Computed values

formula	symmetry	theory	remark	energy of mixing ΔE_mix (reference states: SiO2 and GeO2, both in space group Fd-3m) [meV/atom]
ordered Si0.25Ge0.75O2	P-4m2	LDA	doubtful: it includes the strain energy of another functional's geometry	7.843